First-principles data

RePt3 (I4/mmm) was studied in MACE-MPA-0 (machine-learned potential), where its volume per atom equals 15.2 A^3/atom.
Cd4Se3O (P-43m) was studied in r²SCAN, where its highest zone-center phonon frequency of the computed cell equals 356.2 cm^-1 and its E_mix (ref. CdSe and CdO, both F-43m) equals 64.52 meV per atom.